Computed values

With SCAN, we obtain for tetragonal CoZn2MnSe4 (P-42m, #111) (-0.75% uniaxial strain along [001]) a net magnetic moment μ of 1.00 Bohr magnetons per atom. With r2SCAN50, we obtain for orthorhombic Mn2SrNAs (Cmcm, #63) a net magnetic moment μ of 0.00 Bohr magnetons per atom.